Computed values

At the HSEsol level, tetragonal Li3SbO4 [I4/mmm, no. 139] ((001) in-plane biaxial strain of +1.6%) shows a calculated smallest direct gap of 3.753 eV. According to DFT-PBE, B2 AuZn [Pm-3m] (-1% biaxial strain in the (001) plane) has a lowest optical phonon at the zone centre (negative if imaginary) of 127.5 cm⁻¹. According to DFT-r2SCAN, monoclinic CoAl4O7 [C2/c, no. 15] has a largest spin moment on one atom of 2.710 μB. At the DFT-PBE level, monoclinic EuZnAlP2 [P2_1/m, no. 11] (ε_[010] = +1.5%, uniaxial) shows a largest spin moment on one atom of 6.545 μB and a uniaxial stress, positive in tension of 1.142 GPa. At the DFT (LDA) level, hexagonal SrAu5 [P6/mmm, no. 191] (uniaxial [0001] strain of +1.5%, laterally clamped) (remark: without LO-TO splitting) shows a top optical phonon of 203 cm⁻¹. According to DFT-PBE, hexagonal NiCoIn [P6_3/mmc, no. 194] (under an applied pressure of 12 GPa) (remark: doubtful) has a largest spin moment on one atom of 0.408 μB. At the DFT (LDA) level, hexagonal AlB3N4 [P-6m2, no. 187] shows a volume of 9.9 Å³ per atom. According to DFT-PBE, spinel Si3N4 has an energy relative to the P63/m structure of 147.2 meV/atom. At the PET-OMat-S (machine-learned potential) level, hexagonal Cr2Nb3N5 [P-6m2, no. 187] shows a volume of 10.1 Å³ per atom. At the BLYP level, Au2ZnHfS4 [I-42m] (remark: doubtful) shows a hole mass (harmonic mean over directions) of 3.871 m_e. According to GFN1-xTB (tight binding), InB3N4 [Pmm2] (at 1.5 GPa) (remark: doubtful: it relaxed to a cell whose proportions differ from the given one's by over 8%) has a volume of 10.4 Å³ per atom. At the rVV10 level, monoclinic WMo3O12 [Pm, no. 6] (ε_[100] = +1.5%, uniaxial) shows a lattice constant a of 3.965 Å, a lattice constant b of 3.722 Å, a lattice constant c of 14.06 Å, a density of 5.312 g/cm³, a mean distance to the nearest neighbour of 1.782 Å and a shortest distance from Mo to its first shell of neighbours of 1.689 Å.